DFT results

Formula  Symmetry  Theory  Formation energy [eV per atom]
SrNiLiGa  R3m  HSE06  -0.2
Li2MgSnTe4  P2/m  HSE06  -0.7